| Crystal | Case | Theory | Remark | Result |
|---|---|---|---|---|
| hydroxylated monoclinic HfO2(001), with 7.6 bridging OH per nm² | C atom (bonded to 3 H and C) of intact adsorbed EtOH, coverage 0.95 per nm² | r²SCAN on r²SCAN+rVV10 geometries | - | C Bader charge (ground state) 0.04 e; Bader atomic charge q(C) in the core-hole final state, hole charge counted -1.12 e; core-hole-induced increase in the adsorbate's Bader electron count (overestimates CT) 0.08 |
| protonolysis reaction ScH₂Cl(g) + H₂(g) → ScH₃(g) + HCl(g) | - | CCSD(T)//ωB97X-D3(BJ) | the same calculation in ωB97M-V missed its lab check on transition metals' reaction enthalpies | ΔH_rxn at 298 K 223.6 kJ mol⁻¹ |
| V_O with 2 N substituting for 2 adjacent O, near the amorphous SiO₂/amorphous InGaZnO₄ interface | in the amorphous SiO₂, 0.3 Å away from interface 1 | TASK | one site in one model; one charge is only metastable; the defect moves or rebonds away from this site; includes a wider rearrangement of the stack; the same calculation in HSE06 missed its lab check | Fermi level above the amorphous InGaZnO₄ VBM at which charge states +1 and 0 have equal formation energy -0.08 eV; Fermi level above the amorphous InGaZnO₄ VBM at which charge states 0 and -1 have equal formation energy 4.47 eV; Fermi level above the amorphous InGaZnO₄ VBM at which charge states 0 and -2 have equal formation energy 3.08 eV |
| zinc-blende boron monoarsenide | diffusion of interstitial silicon, path: the lowest for long-range travel, charge 0 | r2SCAN | a rival form or path lies close; not checked against measurements | migration barrier at a hydrostatic volumetric strain of -1.5% 1.881 eV; migration barrier at a hydrostatic volumetric strain of +1.5% 1.942 eV; activation energy for migration in the most favorable orientation, (001) biaxial strain of -2% 2.035 eV; diffusion barrier for the most favourable orientation under uniaxial [110] loading, strain -1% 1.939 eV; diffusion barrier for the most favourable orientation under uniaxial [110] loading, strain +1% 1.882 eV |
| pristine α-Al₂O₃(11̄02) | ordered monolayer of the phosphonic acid C10H6F17O3P (R-PO(OH)2 → RPO3H* + H*, R = 1H,1H,2H,2H-perfluorodecyl, H* on a surface anion), Γ = 3.08 molecules nm⁻², 3/cell | BEEF-vdW on rev-vdW-DF2 geometries | this kind of calculation missed its lab check; such changes were mostly too negative; protons moved, so the layer isn't quite the equation's product | work function shift ΔΦ on coating (vacuum-level step, excluding band bending) 0.80 eV |
| α-cristobalite SiO₂(101) with single silanols (one OH per surface Si) at 4.9 per nm² | reaction O-AlEt2* + OH → O-AlEt(OH)* + Et (ligand's substitution by a radical; following O-H* + AlEt3 → O-AlEt2* + C2H6; the grafted Al is bonded to one O and one OH of the surface), surface cell area 1.63 nm² | ωB97M-V//r²SCAN+rVV10 with a CCSD(T) cluster correction | not checked against measurements | transition-state energy relative to the separated reactants -2.46 eV; ΔE‡_rev (adsorbed products) 0.26 eV; energetic span δE, max(Ej − Ei) with state j after state i, desorption included 0.32 eV |
| amorphous In-Ga oxide (In:Ga = 3:1) | O atom (neighbours In at 2.06 Å (which has 6 O), In at 2.06 Å (5 O), In at 2.17 Å (6 O)), defect-free, quenched sample 8, 1 eV broadening, energy scale calibrated to ZnO's measured peak | r²SCAN with a full core hole | not checked against measurements; a learned potential made the glass | maximum cross-section σ_max of the 1st of 2 O K-edge absorption peaks 0.92 Mb; cross section at the 2nd of 2 maxima in the O K-edge NEXAFS 0.83 Mb |
| reaction Rh(acac)3* → Rh(CH₃C(O)CHC(CH₂)O)(acac)2* + H* on Rh(211) precovered with 1.1 acac per nm² | 1.78 nm² cell, acac: acetylacetonate | rev-vdW-DF2 | this method missed its lab check on clean surfaces' barriers; the barrier may be too high, as the path starts above the reactants' lowest state | energy barrier for the surface reaction from the adsorbed initial state 0.73 eV; transition-state energy relative to that on the clean surface, both referenced to the gas phase 0.46 eV |
| adsorbed Cr atom (Cr_ad) on free-standing monolayer 1T-PtSe₂ | - | rev-vdW-DF2 | - | preferred charge state when the Fermi level lies at the middle of the band gap 0.00 e |
| Al(CH3)2Cl adsorbed on Al-terminated Al3Ti(110) precovered with 15.0 F per nm² | 1.4 nm² cell | rev-vdW-DF2 | this method missed its lab check on clean surfaces; the surface itself rearranges; the layer rearranges into a higher form than its reference, and a lower one may exist; an adsorbate has partly split; an adsorbed state may be short-lived; the layer has a lower arrangement that the search missed; may include a further rebuilding of the surface; it binds differently on the clean surface | coverage-induced change in adsorption energy from the clean surface (positive if weaker) -0.01 eV |
| a-InGaZnO (In:Ga:Zn = 1:3:2) | O atom (neighbours Ga at 1.89 Å (which has 4 O), Zn at 1.93 Å (3 O), Ga at 1.96 Å (5 O); 2.99 Å from the defect) at an O vacancy (charge 0; the missing O was bonded to 2 Ga and 1 Zn; nearest metals Ga at 1.5 Å, Ga at 1.6 Å, Zn at 1.9 Å, Ga at 3.5 Å and Zn at 3.5 Å), spectrum broadened by 1 eV, photon energies calibrated using the experimental ZnO peak | r²SCAN with a full core hole | not checked against measurements; a learned potential made the glass | maximum cross-section σ_max of the 1st of 4 O K-edge absorption peaks 1.21 Mb; cross section at the 2nd of 4 maxima in the O K-edge NEXAFS 0.98 Mb; absolute height of the 3rd of 4 oxygen K-edge absorption peaks 0.72 Mb; O K-edge absorption cross section at the 4th of 4 peaks 0.42 Mb |
| amorphous indium zinc oxide with an atomic In:Zn ratio of 1:3 | O atom (of those within 4 Å) whose 1s level changes most at an O vacancy (charge +2) | LAK with a full core hole on r²SCAN geometries | such values missed their lab check; a learned potential made the glass; some sites include a lasting rearrangement of the glass | center of gravity of the O K-edge absorption between 528 and 548 eV, averaged over the 14 sites with 1 In and 3 Zn nearest neighbors (1 eV broadening, calibrated against the experimental ZnO peak) 538.46 eV; centroid of the O K-edge X-ray absorption spectrum between 528 and 548 eV, broadened by 1 eV, aligned to the experimental peak of ZnO and averaged over the 8 sites where O is coordinated by 4 Zn 538.53 eV; chemical shift of the O K-edge NEXAFS onset from the same atom's defect-free value, mean across 34 sites -0.21 eV; shift of the O K-edge absorption threshold with respect to the same atom in the absence of the defect, minimum across 34 sites -1.20 eV; shift in the O K-edge onset energy relative to the same atom in the defect-free structure, highest value among 34 sites 0.44 eV; 1σ width of the distribution of O K-edge absorption onset shifts over 34 sites 0.37 eV |